Q: What does r2SCAN+rVV10 give for a surface Si atom (bonded to 3 N, and to Ru of the adsorbate; 0.2 Å below the adsorbate-free surface's top heavy atom) beside intact adsorbed RuCp2 on clean β-Si3N4(0001) surface (adsorption density 0.67 nm⁻²) (remark: the surface is metastable, as it has a lower form; partly dissociated, with a bond stretched by over 18%)?
A: The shortest bond length Si-N is 1.72 Å, the longest bond length Si-N is 1.84 Å and the bond length Si-Ru (to the adsorbate) is 2.36 Å.